hexagonal GaN (space group P63mc), germanium on the gallium sublattice at a threading screw dislocation with b = [0001], b = [0001], u = [0001], lowest-energy core of those found, linear defect density 1/(10.4 Å) by DFT-r2SCAN -> distance from Ge to its nearest atom (in the bulk, charge +1) 1.88 Å, Löwdin charge of Ge (in the bulk, charge +1) 1.26 e
α-cristobalite SiO2 (101) with silanol number αOH = 4.9 nm⁻² (single silanols), O atom (in a molecule with no bond to the surface; bonded to C; accepting 2 H bonds from O) of intact adsorbed EtCOOH, surface concentration Γ = 0.61 nm⁻² by r²SCAN+rVV10 -> bond length O-C 1.23 Å, shortest hydrogen-bond length from H to its acceptor (accepted from O) 1.70 Å, height above the adsorbate-free surface's top heavy atom 1.1 Å
the reaction SiH4* → SiH3* + H* on Co/Si-terminated CoSi(100) precovered with 20.5 Co per nm², 1.17 nm² cell by RPBE//rev-vdW-DF2 (remark: not checked against measurements; it may split as it lands; an adsorbed state may be short-lived) -> reaction energy (each species adsorbed separately) -0.92 eV
amorphous Si2N2O (1.7 NH2/nm², 3.4 OH/nm², 3.4 NH/nm²), reaction O-H* + RuO4 → O-RuO3(OH)*, 1.18 nm² supercell by HSE06-D3(BJ)//r²SCAN+rVV10 (remark: r2SCAN+rVV10 missed its lab check on barriers; its edge-sharing tetrahedra may be unusually reactive; its electronic state is in doubt; one patch of a glass that a learned potential made; the slab has a lower form) -> transition-state energy (relative to the separated reactants) 0.82 eV
gaseous Co(acac)2, name: bis(acetylacetonato)cobalt by binary-encounter-Bethe (BEB) theory on Hartree-Fock orbitals with an ωB97M-V threshold (remark: not checked against measurements; its ionization threshold is unsure; Hartree-Fock's electronic state may differ from DFT's) -> electron-impact ionization rate coefficient (Maxwellian electrons, kT = 2 eV) 8e-16 m³/s, electron-impact ionization rate coefficient (Maxwellian electrons, kT = 3 eV) 5.4e-15 m³/s, electron-impact ionization rate coefficient (Maxwellian electrons, kT = 5 eV) 3.3e-14 m³/s, electron-impact ionization rate coefficient (Maxwellian electrons, kT = 10 eV) 1.8e-13 m³/s
a-InGaZnO4 at a low density of 5.53 g/cm³, O atom (bonded to 3 In and 1 Zn; 2.70 Å from the defect) at an O vacancy holding one H (charge -1; as H on metal; the missing O was bonded to 4 In; nearest metals In at 1.9 Å, In at 2.0 Å, In at 2.5 Å, In at 2.7 Å and Ga at 3.6 Å) by LAK on r²SCAN geometries (remark: such values missed their lab check; a learned potential made the glass; metals trap two of the electrons, and in HSE06 such forms are almost never as stable as charge +1; includes a lasting rearrangement of the glass) -> quadrupole coupling C_Q of ¹⁷O 0.67 MHz
orthorhombic (Pca2_1) Hf0.5Zr0.5O2(001) ferroelectric capacitor with W(110) electrodes at zero bias, 8 cation planes thick, ordered alloy, bcc W strained to fit the film, abrupt single-domain model, polarization counted from cubic fluorite, with 1 O added for each outermost cation at its top interface by TASK on r²SCAN+rVV10 geometries (remark: not checked against measurements) -> difference between the polarities in the two interfaces' mean electron barrier (polarized up minus down) -0.64 eV
2H-MoS2, F(i) by r²SCAN+rVV10 -> distance from the F atom to its nearest neighbour, S (charge +1) 1.61 Å, distance from the F atom to its nearest neighbour, S (charge -1) 2.46 Å
reaction WCl5(g) → W(s) + 5/2 Cl2(g) by ωB97M(2) with measured sublimation enthalpies (remark: the same calculation in ωB97M-V missed its lab check) -> reaction enthalpy at 298 K 5.24 eV
H⁻ + Te(SH)⁺ ion-pair channel of gas-phase TeH(SH) under electron impact by r²SCAN-D4//ωB97X-D3(BJ) (remark: not checked against measurements; a ground state's spin is unsure) -> thermochemical threshold energy at 0 K 10.27 eV
zinc-blende AlAs (space group F-43m), Si(As) by DFT-HSE06 (remark: not checked against measurements) -> transition level above valence band (0/-1) 0.69 eV, transition level below conduction band (0/-1) 1.40 eV
orthorhombic CaPtIn2 (space group Cmcm), relaxed using the r2SCAN functional, a the shortest axis and b the longest by r²SCAN + SOC -> mean Fermi velocity 7.11 ×10⁵ m/s
β-MoSi2 (space group P6222), interstitial Ta by r²SCAN with HSE06 band edges (remark: an unsure finite-size correction; a lower state may be missing; the guest may have taken a host atom's site; unreliable, as a larger cell changes the relaxation energy greatly; this method missed its lab check on levels) -> relaxation energy (hole capture at charge -1) 0.08 eV
Mo(Sc) Σ3 (111)/[1-10] symmetric tilt grain boundary, bcc Mo host with Sc at the boundary, one Mo atom replaced by solute per 0.69 nm² of GB, 3.8 Å from the boundary plane by DFT-r2SCAN (remark: this method missed its lab check) -> segregation energy from a substitutional site in bulk Mo (negative if bound) 0.25 eV
gas-phase dissociation PH2(NMe2) → PH2 + NMe2 by CCSD(T)//ωB97X-D3(BJ) (remark: not checked against measurements) -> bond dissociation energy at 0 K 2.80 eV
MgCl2(10-14), reaction Mg(NMe3)* + NMe3(g) → Mg(NMe3)2* at a top Mg atom (originally bonded to 5 Cl), 1.56 nm² cell by RPBE//r²SCAN+rVV10 (remark: not checked against measurements; a state may be metastable) -> reaction energy of the ligand's uptake 0.69 eV
3C-SiC (space group F-43m), interstitial P, charge +5, no free-carrier scattering, 1e20 defects/cm³ by r²SCAN + T-matrix and Boltzmann transport (remark: this method missed its lab check on dopants that give free carriers; the defect's scattering is probably a little low; may not be converged in the phonon mesh) -> reduction of the lattice thermal conductivity at 300 K 48 %, added thermal resistivity at 300 K 1.9 m K/kW
adsorbate-free CoSi2(111) cut to expose an intact Si-Co-Si sandwich layer, surface Co atom (bonded to 7 Si, and to O of the adsorbate; 0.5 Å below the adsorbate-free surface's top heavy atom; one of 2 alike) beside intact adsorbed O3, surface concentration Γ = 0.91 nm⁻² by PBEsol ΔSCF on r²SCAN+rVV10 geometries (remark: its lab check passed, but had no case like this; its calibration, in a metal, may not carry over; at best metastable, as a reacted form is lower) -> core-level Co 2p3/2 binding energy (from the Fermi level, calibrated to one measured line) 778.38 eV
free-standing (011) slab of polar orthorhombic (Pca21) ZrO2 with 4 cation layers, polar c axis, OH⁻ groups added to the positive face and H⁺ ions to the negative face, 1 of each per 38 Å² surface cell by LDA on r²SCAN+rVV10 geometries (remark: not checked against measurements; rough, as the bare film leaves this phase) -> energy change from the bare film (per pair of charges put on the faces, taking up H2O, negative if favorable) -0.901 eV
Si-Si scission by HF2⁻(aq) (Si model cluster: Si(OH)3-SiH3), no further explicit waters, etchant at 1 mol/L, associative path by LC-ωPBE-D3(BJ)/SMD//B3LYP-D4 (remark: this method missed its lab check; the change with temperature is unreliable; B3LYP-D4 and ωB97M-V disagree, so the saddle may be misplaced; with so few waters the separated reactants lie too high, so the etchant seems too reactive) -> log10 of the Eyring rate per bond in s⁻¹ (80 °C, 1 mol/L of etchant) 2.7
hexagonal Al5W (space group P6322) by DFT-PBEsol (remark: not checked against measurements) -> Fermi surface area summed over both spins 12.4 Å⁻², mean Fermi velocity 7.76 ×10⁵ m/s, density of states at the Fermi level 0.161 states/(eV atom)
N2H4 on the bare TiN(100) surface, coverage 0.86 × 10¹⁴ cm⁻², molecular state by r²SCAN+rVV10 (remark: this method missed its lab check; the program warned about an electronic state) -> adsorption energy (negative if bound) -1.21 eV
reaction Ru(tmm)(CO)3* → Ru(CH2C(CH)CH2)(CO)3* + H* on Ru(0001) precovered with 10.1 H per nm², 1.59 nm² cell, tmm: trimethylenemethane by harmonic transition-state theory on RPBE//rev-vdW-DF2 (remark: the search may have missed a lower arrangement of the layer; may be too fast, as any rise to the separated fragments isn't counted) -> log10 of the reaction probability per collision from the gas (300 °C, if the layer doesn't block it) -3.1
amorphous In-Ga-O with In:Ga = 1:1, O atom (neighbours Ga at 1.81 Å (which has 4 O), In at 2.06 Å (6 O), In at 2.30 Å (6 O); 2.9 Å from the defect) at an O vacancy (charge 0; the missing O was bonded to 1 In and 2 Ga; nearest metals Ga at 1.6 Å, In at 2.2 Å, Ga at 3.1 Å, Ga at 3.7 Å and In at 3.8 Å) by DFT-r2SCAN (remark: such values missed their lab check; a learned potential made the glass) -> quadrupole coupling C_Q of ¹⁷O 5.74 MHz, field-gradient asymmetry η 0.60
polar Pca2₁ phase of ZrO2 with 3.12 cat.% Sc and 3.12 cat.% V, no applied stress, one SQS realization with cell contents Zr30ScVO64 by r²SCAN+rVV10 (remark: not checked against measurements) -> mean optical permittivity 5.14
free-standing wz-ZnO(0001) (bulk space group P6_3mc, thickness of 4 cation layers), 2×2 cell, with 1 × (O²⁻ added on the positive face and O²⁻ taken off on the negative face) per 36 Å² cell by one-shot HSE06 on r²SCAN+rVV10 orbitals and geometries (remark: not checked against measurements; the k-mesh can miss a band edge) -> electron affinity (from the bulk band edge, polarization's positive face) 5.22 eV, electron affinity (from the bulk band edge, polarization's negative face) 5.26 eV
In2O3 in the amorphous phase, In atom (bonded to 5 O; to 6 O without the defect; 2.71 Å from the defect) at interstitial H (charge -1; as a hydroxyl; nearest metals In at 2.6 Å, In at 2.7 Å, In at 2.8 Å, In at 2.8 Å and In at 3.1 Å) by LAK on r²SCAN geometries (remark: such values missed their lab check, which had only other elements; a learned potential made the glass; it may ionize in a larger cell; metals trap two of the electrons, and in HSE06 such forms are almost never as stable as charge +1; includes a lasting rearrangement of the glass) -> quadrupole coupling C_Q of ¹¹⁵In 353 MHz
Rh4Pb5 (space group Fmmm), r2SCAN structure, axes a < b < c by r²SCAN + SOC -> ballistic conductance per area (across the (111) plane) 0.213 ×10¹⁵ S/m²
Nb2N (niobium nitride) (space group P-31m), Ag incorporated on the N sublattice, lowest-energy inequivalent site by RPBE on r²SCAN geometries (remark: not checked against measurements) -> solution energy (against bulk Ag and N2) 8.14 eV
amorphous TiO2 with 4.1 OH per nm², reaction C6H6N* + H2 → aniline + H* at a full inhibitor layer of aniline (bound by aniline + OH* → C6H6N* + H2O; 2.7 per nm²), 1.46 nm² cell by optB88-vdW//r²SCAN+rVV10 (remark: r2SCAN+rVV10 missed its lab check on layers' densities and losses; one patch of a glass that a learned potential made) -> activation barrier (from the adsorbed state) 1.20 eV, transition-state energy (relative to the separated reactants) 1.01 eV, reaction energy (from the separated reactants to the adsorbed products) 0.29 eV, reaction energy (from the separated reactants to the separated products) 1.61 eV, desorption energy of the gaseous product 1.32 eV
reaction TaH3Cp2* + H* → TaH3(Cp)* + CpH* on Si-terminated TaSi2(10-12) by r²SCAN+rVV10//rev-vdW-DF2 (remark: the same calculation in rev-vdW-DF2 missed its lab check; a lower path, on which other bonds change too, may exist; only an estimate, as no saddle converged; further bonds break past the saddle) -> activation barrier from the separately adsorbed reactants 1.94 eV
a-Al2O3 with an OH site density of 7.2 sites/nm², reaction OH* + FC6H4NH2 → C6H5FN* + H2O, 1.11 nm² supercell by optB88-vdW//r²SCAN+rVV10 (remark: not checked against measurements; one patch of a glass that a learned potential made; the slab has a lower form) -> reaction energy (from the separated reactants to the adsorbed products) -0.44 eV, reaction energy (from the separated reactants to the separated products) 0.06 eV, reaction energy (from the separated reactants to the separated products, with the surface annealed) -0.13 eV, desorption energy of the gaseous product 0.49 eV